DFT results

Task: estimate the r²SCAN+rVV10 result for orthorhombic molybdenum vanadium rhenium telluride (Mo2VReTe8) (space group Imm2) (biaxially strained by +2% in the (010) plane).
Answer: longest Re–X distance (X = first-shell neighbor) 2.708 Å and lattice strain perpendicular to the (010) planes -1.084 %